First-principles data

Calculations on CuAl$_{2}$Se$_{4}$ [I$\bar{4}$2m] with rMS-RPBEl yield an energy of formation of -0.6 eV/atom.
With r²SCAN+D3(BJ)-ATM, we obtain for Na2ThCl6 [P-31m] an energy of formation of -2.4 eV/atom.
With GGA-PBEsol, we obtain for ZrPt$_{2}$Se$_{4}$Te$_{2}$ [P$\bar{3}$m1] (remark: doubtful: it includes the strain energy of another functional's geometry) an energy of formation of -0.7 eV/atom.
Calculations on Hf2MnN [Cmcm] with GGA-PBEsol yield an energy of formation of -0.9 eV/atom.
With optB86b-vdW, we obtain for Mg$_{5}$InSi [P4/mmm] an energy of formation of -0.1 eV/atom.
With HSE, we obtain for Cu3VS3Se [R3m] an energy of formation of -0.7 eV/atom.
Calculations on Cd$_{5}$HgTe$_{6}$ [P31m] with GGA-PBEsol yield an energy of formation of -0.3 eV/atom.
With N12, we obtain for ScPS2Se2 [C2] (remark: doubtful: it includes the strain energy of another functional's geometry) an energy of formation of -0.7 eV/atom.
Calculations on InAl$_{2}$AsSb$_{2}$ [P3m1] with DFT-LDA yield an energy of formation of -0.2 eV/atom.
With rev-vdW-DF2, we obtain for Cu$_{2}$S$_{3}$ [Fdd2] (remark: doubtful: it includes the strain energy of another functional's geometry) an energy of formation of -0.2 eV/atom.
With SCAN, we obtain for HfAuAl [P$\bar{6}$2m] (remark: doubtful: it includes the strain energy of another functional's geometry) an energy of formation of -0.9 eV/atom.
With AM05, we obtain for K$_{2}$NaN$_{9}$ [C2/m] an energy of formation of -0.3 eV/atom.
Calculations on ordered Sr$_{0.5}$Ca$_{1.5}$Ag$_{3}$In [Pm] with r²SCAN yield an energy of formation of -0.3 eV/atom.
Calculations on Al7P2Sb5 [R3m] with DFT-LDA (remark: doubtful: it includes the strain energy of another functional's geometry) yield an energy of formation of -0.2 eV/atom.
Calculations on V$_{8}$Ir [I4/mmm] with SevenNet-l3i5 (machine-learned potential) yield an energy of formation of -0.1 eV/atom.
Calculations on Ti$_{3}$Ta$_{6}$Mo$_{2}$W [Immm] with PET-OMAD-S (machine-learned potential) yield an energy of formation of 0.0 eV/atom.
Calculations on FeAu$_{2}$Sb [I4/mmm] with GGA-PBEsol (remark: not the ground state) yield an energy of formation of 0.3 eV/atom.
With MACE-MPA-0 (machine-learned potential), we obtain for MgPbSn$_{4}$S$_{6}$ [P2/m] an energy of formation of -0.6 eV/atom.
With PET-MAD-S 1.6 (machine-learned potential), we obtain for Hf5Pt3 [P-4m2] an energy of formation of -0.7 eV/atom.
Calculations on Ga$_{2}$Al$_{2}$PN$_{3}$ [P3m1] with GGA-PBEsol yield an energy of formation of -0.6 eV/atom.
With rev-vdW-DF2, we obtain for LiTa2NbO8 [C2] (remark: doubtful: it includes the strain energy of another functional's geometry) an energy of formation of -2.9 eV/atom.
Calculations on Ca$_{3}$YLu$_{2}$Co$_{6}$ [Cmmm] with PET-OMat-S (machine-learned potential) yield an energy of formation of 0.1 eV/atom.
Calculations on CsTlCuAgBr$_{3}$Cl [P1] with GGA-PBEsol yield an energy of formation of -0.9 eV/atom.
Calculations on Sc$_{6}$Se$_{3}$TeO$_{2}$ [C2/m] with TM (remark: doubtful: it includes the strain energy of another functional's geometry) yield an energy of formation of -1.8 eV/atom.
With HSE, we obtain for SnCdSeTe [P6$_{3}$mc] (remark: doubtful: it includes the strain energy of another functional's geometry) an energy of formation of -0.4 eV/atom.
With HSE, we obtain for SnSi5N8 [Pm] an energy of formation of -0.8 eV/atom.
With GGA-PBEsol, we obtain for Pt$_{8}$Pd$_{3}$Au [C2/m] an energy of formation of 0.0 eV/atom.
With GGA-PBEsol, we obtain for Rb$_{2}$In$_{2}$PbSn [P4mm] an energy of formation of -0.2 eV/atom.
Calculations on Cd$_{3}$SeTe$_{2}$ [P6$_{3}$mc] with PET-MAD-S 1.6 (machine-learned potential) yield an energy of formation of -0.6 eV/atom.
With OFR2, we obtain for Zr$_{4}$N$_{3}$ [I4/mmm] (remark: doubtful: it includes the strain energy of another functional's geometry) an energy of formation of -1.7 eV/atom.
With r²SCAN, we obtain for ordered MgS$_{0.5}$Se$_{0.25}$Te$_{0.25}$ [P4mm] an energy of formation of -1.4 eV/atom.
With GGA-PBEsol, we obtain for ordered Mg$_{0.75}$Zn$_{0.25}$O [Pm] an energy of formation of -2.4 eV/atom.